Calculated properties

Q: What does DFT (r2SCAN) give for Ti<sub>6</sub>Si<sub>2</sub>S (space group P-62m, No. 189)?
A: The mean Bader basin volume V<sub>Bader</sub> of Ti is 11.8 Å³, the mean Bader basin volume V<sub>Bader</sub> of Si is 22.9 Å³ and the mean Bader basin volume V<sub>Bader</sub> of S is 19.1 Å³.

Q: What does DFT (r2SCAN) give for AuNiSr<sub>2</sub>N (space group P4/mmm, No. 123)?
A: The mean Bader basin volume V<sub>Bader</sub> of Sr is 18.3 Å³, the mean Bader basin volume V<sub>Bader</sub> of Ni is 18.7 Å³, the mean Bader basin volume V<sub>Bader</sub> of Au is 34.0 Å³ and the mean Bader basin volume V<sub>Bader</sub> of N is 14.4 Å³.

Task: estimate the DFT (r2SCAN) result for VMn<sub>3</sub>Ag<sub>3</sub>S<sub>8</sub> (space group R-3m, No. 166).
Answer: mean Bader basin volume V<sub>Bader</sub> of Ag 17.8 Å³, mean Bader basin volume V<sub>Bader</sub> of Mn 10.0 Å³, mean Bader basin volume V<sub>Bader</sub> of V 9.3 Å³ and mean Bader basin volume V<sub>Bader</sub> of S 22.5 Å³

Q: What does DFT (r2SCAN) give for AlSc<sub>5</sub>Sb<sub>2</sub> (space group I4/mcm, No. 140)?
A: The mean Bader basin volume V<sub>Bader</sub> of Sc is 14.1 Å³, the mean Bader basin volume V<sub>Bader</sub> of Al is 30.0 Å³ and the mean Bader basin volume V<sub>Bader</sub> of Sb is 38.7 Å³.